DFT results

non-crystalline SiO2 with 4.1 surface OH groups per square nanometer, reaction O-[C4H12NSi]* + HfCp(OMe)3 → O-Hf(C5H5)(OMe)2* + [C4H12NSi]OMe (HfCp(OMe)3 = (cyclopentadienyl)trimethoxohafnium) at a full inhibitor layer of bis(dimethylamino)dimethylsilane (bound by SiMe2(NMe2)2 + H* → SiC4H12N* + C2H7N; 2.1 per nm²), 1.45 nm² supercell; ωB97M-V//r2SCAN+rVV10 (remark: not checked against measurements; one patch of a glass that a learned potential made; the separated products may be too high; the slab has a lower form); reaction energy from the separated reactants to the separated products: -0.16 eV
the reaction Ta(N(CH3)2)2(NH3)* → Ta(N(CH3)2)2(NH2)* + H* on N-terminated ε-TaN(10-11); rev-vdW-DF2 (remark: this method puts whole depositions too far uphill); surface reaction energy ΔE, each adsorbate in its own cell: -1.19 eV
beta-Si3N4 (0001) with 6.0 OH and 6.0 NH groups per nm², reaction Ru(acac)2(CO)2 → Ru(acac)2(CO)* + CO (Ru(acac)2(CO)2 = bis(acetylacetonato)dicarbonylruthenium), 1.50 nm² supercell; HSE06-D3(BJ)//r2SCAN+rVV10 (remark: not checked against measurements; the slab has a lower form); adsorbed-product state energy with respect to the isolated reactants: 0.10 eV; reaction energy from the separated reactants to the separated products: 0.31 eV; desorption energy of the gaseous by-product: 0.21 eV
H loss from cyclo[CCHCH(O)CHCHCH]* to the surface, giving cyclo[CCCH(O)CHCHCH]* + H*, on Ru(10-15); optB88-vdW//rev-vdW-DF2 (remark: not checked against measurements); surface reaction energy ΔE, each adsorbate in its own cell: -0.37 eV
pristine W(110), reaction HfCp(NMe2)3 → Hf(C5H5)(NMe2)2* + NMe2* (HfCp(NMe2)3 = (cyclopentadienyl)tris(dimethylamido)hafnium) at a full inhibitor layer of butyl(dimethylamino)dimethylsilane (bound by SiMe2(nBu)(NMe2) → SiC8H20N* + ½ H2; 2.0 per nm²), less one molecule per cell,, 1.48 nm² supercell; r2SCAN+rVV10 (remark: not checked against measurements; other bonds change too); adsorbed-product state energy with respect to the isolated reactants: -2.37 eV
dissociation step *MoO(C2H4)F3 → *MoOF3 + *C2H4 on the (110) facet of Mo; r2SCAN+rVV10//rev-vdW-DF2 (remark: this method puts whole depositions too far uphill); surface reaction energy ΔE, each adsorbate in its own cell: -0.45 eV
hydrogenated amorphous silicon nitride (SiN:H) with 20% H (modelled as Si44N62H26), reaction Si-N + CH3OH → Si-OCH3 + H-N of one molecule with one Si-N bond, mean over 3 typical bonds; rev-vdW-DF2 on r2SCAN+rVV10 geometries (remark: the same calculation in r2SCAN+rVV10 missed its lab check on reaction energies; the glass is a bond-switching model; many such bonds gave no path; at some sites the attacked bond doesn't fully break; at some sites it includes a lasting rearrangement of the glass); ΔE_rxn (vs. free molecule + empty glass, negative = favourable): 2.23 eV
non-crystalline HfO2 with 6.7 surface OH groups per square nanometer, reaction O-H* + Hf(OtBu)4 → O-Hf(OtBu)3* + tBuOH (Hf(OtBu)4 = tetrakis(tert-butoxo)hafnium) at a full inhibitor layer of aniline (bound by aniline + OH* → C6H6N* + H2O; 4.2 per nm²), 1.19 nm² supercell; rev-vdW-DF2//r2SCAN+rVV10 (remark: not checked against measurements; a surface atom is drawn up, over an unknown barrier; one patch of a glass that a learned potential made); adsorbed-product state energy with respect to the isolated reactants: 1.31 eV
conversion of adsorbed Rh(CH3)(CO)2 and adsorbed hydrogen into adsorbed Rh(CO)2 and adsorbed CH4 on Rh(111); RPBE//rev-vdW-DF2 (remark: this method puts whole depositions too far uphill); surface reaction energy ΔE, each adsorbate in its own cell: -0.35 eV
non-crystalline InGaZnO4 with 6.9 surface OH per nm², reaction O-H* + Si(OEt)4 → O-Si(OEt)3* + EtOH (first ligand exchange), 1.16 nm² surface cell; ωB97M-V//r2SCAN+rVV10 (remark: not checked against measurements; one patch of a glass that a learned potential made); reaction energy from separated reactants to separated products: -1.14 eV; reaction energy at the most stable site found, from separated reactants to separated products: -1.19 eV; reaction energy from separated reactants to adsorbed products, before desorption: -1.80 eV; desorption energy of the gaseous product: 0.65 eV
detachment of CH2CHCH from surface-bound Ir(CH2CHCH), with both CH2CHCH and Ir staying adsorbed, on Ir(211); optB88-vdW//rev-vdW-DF2 (remark: this method puts whole depositions too far uphill); surface reaction energy ΔE, each adsorbate in its own cell: 0.03 eV
CH3NCH* dissociation into CH3NC* and H* on the Si-terminated C49-TiSi2(021) surface (a < c < b); RPBE//rev-vdW-DF2 (remark: not checked against measurements); surface reaction energy ΔE, each adsorbate in its own cell: 0.53 eV